| formula | system | method | remark | dissociation energy at 0 K [eV] |
|---|---|---|---|---|
| the gas-phase dissociation Ir(dmae)⁻ → Ir + dmae⁻ | dmae: 2-dimethylaminoethoxo | ωB97M-V//ωB97X-D3(BJ) | not checked against measurements; a ground state's spin is unsure | 2.19 |
| the gas-phase dissociation MoOCl2⁻ → MoOCl⁻ + Cl | - | ωB97M-V//ωB97X-D3(BJ) | not checked against measurements; a ground state's spin is unsure | 5.08 |
| bond cleavage in isolated Si(GeH₃)F₃⁻ giving SiF₃ + GeH₃⁻ | - | ωB97M-V//ωB97X-D3(BJ) | not checked against measurements | 1.87 |
| gas-phase dissociation GaCl(OMe)⁻ → GaCl⁻ + OCH3 | - | ωB97M-V//ωB97X-D3(BJ) | not checked against measurements | 3.92 |
| the gas-phase dissociation OAc⁺ (rearranged) → CH3CO⁺ + O | parent molecule: the neutral radical of the acetato ligand | ωB97M-V//ωB97X-D3(BJ) | not checked against measurements | 3.67 |
| gas-phase dissociation HfCl3(NEtMe)⁻ → HfCl2(NEtMe)⁻ + Cl | - | ωB97M-V//ωB97X-D3(BJ) | not checked against measurements | 5.11 |
| gas-phase dissociation SeH(iPr)⁺ → SeH + iPr⁺ | - | ωB97M-V//ωB97X-D3(BJ) | not checked against measurements | 1.16 |
| the gas-phase dissociation MnO(OH)⁻ → MnO + OH⁻ | - | ωB97M-V//ωB97X-D3(BJ) | not checked against measurements | 4.00 |
| the gas-phase dissociation AlH(OSiMe3)⁻ → Al(OSiMe3) + H⁻ | - | ωB97M-V//ωB97X-D3(BJ) | not checked against measurements | 1.82 |
| gas-phase dissociation HfCl2(OtBu)⁺ → HfCl(OtBu)⁺ + Cl | - | ωB97M-V//ωB97X-D3(BJ) | not checked against measurements | 4.89 |
| gas-phase fragmentation reaction [Ta(SH)₄]⁺ → [SH]⁺ + Ta(SH)₃ | - | ωB97M-V//ωB97X-D3(BJ) | not checked against measurements; a ground state's spin is unsure | 7.11 |
| GaH₂F⁺(g) dissociating from its rearranged geometry to GaH₂⁺(g) and F(g) | - | ωB97M-V//ωB97X-D3(BJ) | not checked against measurements | 3.31 |
| the gas-phase dissociation GeH2(CF3)⁻ → GeH2 + CF3⁻ | - | ωB97M-V//ωB97X-D3(BJ) | not checked against measurements | 2.70 |
| gas-phase dissociation In(CH2SiMe3)Cl2⁺ → In(CH2SiMe3)Cl⁺ + Cl | - | ωB97M-V//ωB97X-D3(BJ) | not checked against measurements | 1.40 |
| gas-phase fragmentation reaction [AlF(OH)]⁺ → [OH]⁺ + AlF | - | ωB97M-V//ωB97X-D3(BJ) | not checked against measurements | 8.23 |
| the gas-phase dissociation Ga(NH2)3⁺ → Ga(NH2)2 + NH2⁺ | - | ωB97M-V//ωB97X-D3(BJ) | not checked against measurements | 6.13 |